Simulation summary

Mg₇In₁₂Ga (space group R3̄, #148)
functional: DFT-r2SCAN
V/N: 23.9 A^3/atom

Sr₃Ag₂Sn (space group Cmmm, #65)
functional: DFT-r2SCAN
V/N: 30.9 A^3/atom

HfV₆Sn₄ (space group R3̄m, #166)
functional: DFT-r2SCAN
Bader partial charge averaged over Hf sites: 1.40 e
Bader partial charge averaged over V sites: 0.53 e
Bader partial charge averaged over Sn sites: -1.14 e

ferroelectric SrBi₂Nb₂O₉
functional: DFT-r2SCAN
O 2p orbital occupancy per atom: 4.9
barycentre of the filled part of the O 2p band referenced to the valence band edge E_v: -2.22 eV

MgAlC (space group R-3m)
functional: r2SCAN+rVV10
principal component of the electric field gradient at the magnesium site: -0.82 ×10²¹ V/m²
asymmetry parameter η of the Mg EFG tensor: 0.00
absolute value of the nuclear quadrupole coupling constant of magnesium: 3.94 MHz
max. NQR freq. (Mg): 1.18 MHz
principal component of the electric field gradient at the aluminum site: 2.70 ×10²¹ V/m²
asymmetry parameter η of the Al EFG tensor: 0.00

Heusler Fe2CrGa (space group Fm-3m)
functional: DFT-r2SCAN
unscreened intraband plasma energy: 3.37 eV
lowest plasmon energy: 16.40 eV
solar absorptance of an opaque sample: 41 %
T_vis of a 10 nm film: 19 %
avg. Im ε_inter for λ from 800 to 2500 nm: 42

Y₆InSe₅ (space group C2/m, #12)
functional: r2SCAN+rVV10
Bader partial charge averaged over Y sites: 1.69 e
Bader partial charge averaged over In sites: -2.08 e
Bader partial charge averaged over Se sites: -1.61 e

PdPtAl₃ (space group P3m1, #156)
functional: DFT-r2SCAN
ρλ figure of merit along the worst transport axis: 26.3 ×10⁻¹⁶ Ω m²

Zr₃N (space group R3̄c, #167)
functional: DFT-r2SCAN
ΔH_f: -1.02 eV atom⁻¹

Rh₆Zn₅Ga (space group Cmmm, #65)
functional: DFT-r2SCAN
Ga 4p orbital occupancy per atom: 2.4
centre of gravity of the occupied Ga 4p states with respect to the Fermi energy: -3.80 eV

LaYIrO₆ (space group P3̄1c, #163)
functional: DFT-HSE06
computed band gap: 1.83 eV

Ag₂ZrTi₂S₆ (space group P3̄1m, #162)
functional: DFT-r2SCAN
magnetic moment: 0.00 μ_B/atom

La₃ScZn₄ (space group P4/mmm, #123)
functional: DFT-r2SCAN
reflectance at 450 nm: 63 %
reflectance at 550 nm: 58 %
reflectance at 633 nm: 61 %
reflectance at 650 nm: 61 %

Ca₂NiPt₂ (space group Immm, #71)
functional: DFT-r2SCAN
V/N: 19.9 A^3/atom

SrSc₂O₄ (space group Pnma, #62)
functional: r2SCAN shifted to the HSE06 gap
RI (long-wavelength limit): 1.97
ε_∞: 3.88
index of refraction n for 589 nm light: 2.01
optical anisotropy Δn in the long-wavelength limit: 0.046
589 nm birefringence: 0.049
Abbe no.: 41

Li2AgPuBr8 (space group P-1)
functional: r2SCAN+U
mean Li Bader volume: 4.1 Å3
mean Ag Bader volume: 19.1 Å3
mean Pu Bader volume: 19.2 Å3
mean Br Bader volume: 39.2 Å3